{"formula": "ThFe₂B₂", "sg": "#70", "xc": "DFT (r2SCAN)", "volume per atom [Å^3/atom]": 12.7}
{"formula": "Re₂CN₃", "sg": "#4", "xc": "DFT (r2SCAN)", "volume per atom [Å^3/atom]": 9.2}
{"formula": "Li2Zn3P2H2", "sg": "P21", "xc": "DFT (r2SCAN)", "volume per atom [Å^3/atom]": 14.6}
{"formula": "KSr2Ni2O6", "sg": "C2/c", "xc": "r2SCAN+U", "volume per atom [Å^3/atom]": 12.8}
{"formula": "VCr₂CoAs₃", "sg": "#11", "xc": "r2SCAN+rVV10", "volume per atom [Å^3/atom]": 14.9}
{"formula": "CdZn₄O₅", "sg": "#139", "xc": "DFT (r2SCAN)", "volume per atom [Å^3/atom]": 12.4}
{"formula": "SrFe₂SiO₅", "sg": "#9", "xc": "r2SCAN+U", "volume per atom [Å^3/atom]": 13.4}
{"formula": "Bi₂MoO₅", "sg": "#29", "xc": "r2SCAN+rVV10", "volume per atom [Å^3/atom]": 15.2}
{"formula": "hexagonal indium manganite", "sg": "#185", "xc": "r2SCAN+U", "volume per atom [Å^3/atom]": 11.6}
{"formula": "CaGaSb₂", "sg": "#26", "xc": "DFT (r2SCAN)", "volume per atom [Å^3/atom]": 29.7}
{"formula": "BaTa₃Zn₅", "sg": "#183", "xc": "DFT (r2SCAN)", "volume per atom [Å^3/atom]": 18.9}
{"formula": "NbPd₃Te₃", "sg": "#12", "xc": "r2SCAN+rVV10", "volume per atom [Å^3/atom]": 21.4}